Computed values

Crystal & Space group & Case & Functional & Remark & Defect formation enthalpy ΔH$_{f}$ [eV] \\
\hline
CaLa$_{2}$InO & P4/mmm & neutral indium-on-lanthanum antisite defect (In$_\text{La}$), 30-atom cell, from the pure elements & LDA & doubtful: it includes the strain energy of another functional's geometry & 1.7 \\
Ba$_{3}$ScHf$_{2}$O$_{9}$ & P$\bar{3}$m1 & neutral barium-site vacancy (V$_\text{Ba}$) (site 1 of 2), 30-atom cell, from the pure elements & PBEsol & - & 9.3 \\
Zr$_{2}$O & P$\bar{3}$1m & neutral oxygen-site vacancy (V$_\text{O}$) (site 2 of 2), 27-atom cell, Zr-rich & r2SCAN & - & -0.2 \\
Mg2RhIn3 & Pmma & neutral Mg interstitial, 24-atom cell, from the pure elements & HSE06 & doubtful: it includes the strain energy of another functional's geometry & 1.4 \\
ThCr2Si2-type SrCo$_{2}$Si$_{2}$ & - & neutral silicon-on-cobalt antisite defect (Si$_\text{Co}$), 25-atom cell, from the pure elements & PET-OMat-S (machine-learned potential) & - & 1.3 \\
LaY$_{3}$As$_{4}$ & Cmmm & neutral yttrium-on-lanthanum antisite defect (Y$_\text{La}$), 32-atom cell, from the pure elements & r2SCAN & - & -0.1 \\
Ga2Al5P4As3 & P1 & neutral Al vacancy (site 5 of 5), 28-atom cell, from the pure elements & PET-OMat-S (machine-learned potential) & - & 4.9 \\
ZrNb5N6 & P-6m2 & neutral Zr vacancy, 48-atom cell, from the pure elements & r2SCAN & - & 1.9 \\
SrLaTi2O6 & Pmn21 & neutral Sr-on-La antisite, 40-atom cell, from the pure elements & OFR2 & doubtful: it includes the strain energy of another functional's geometry & 0.4 \\
Ti4P3 & I-43d & neutral N interstitial, 28-atom cell, P-rich & SevenNet-0 (machine-learned potential) & - & 0.1 \\
Cd$_{2}$Hg$_{5}$Te$_{7}$ & I$\bar{4}$m2 & neutral cadmium-site vacancy (V$_\text{Cd}$), 28-atom cell, from the pure elements & SevenNet-l3i5 (machine-learned potential) & - & 1.6 \\
MgSc$_{4}$ZnO$_{8}$ & R3m & neutral scandium-site vacancy (V$_\text{Sc}$) (6-fold site), 28-atom cell, from the pure elements & MS-B86bl & doubtful: it includes the strain energy of another functional's geometry & 12.3 \\
Nb$_{7}$Mo & P4/mmm & neutral niobium-site vacancy (V$_\text{Nb}$) (site 2 of 4), 32-atom cell, Nb-rich & mBEEF & doubtful: it includes the strain energy of another functional's geometry & 3.0 \\
Nb$_{2}$Ni$_{3}$Si & R$\bar{3}$m & neutral nickel-on-niobium antisite defect (Ni$_\text{Nb}$), 24-atom cell, from the pure elements & PET-OMat-S (machine-learned potential) & - & 0.3 \\
TaWSe$_{3}$Te & P3m1 & neutral selenium-on-tantalum antisite defect (Se$_\text{Ta}$) (next to 6 Se), 36-atom cell, from the pure elements & rVV10 & doubtful: the cell may not be fully relaxed & 3.2 \\
Al$_{7}$As$_{4}$Sb$_{3}$ & Imm2 & neutral aluminum-site vacancy (V$_\text{Al}$) (site 1 of 4), 28-atom cell, from the pure elements & MACE-MPA-0 (machine-learned potential) & - & 2.5 \\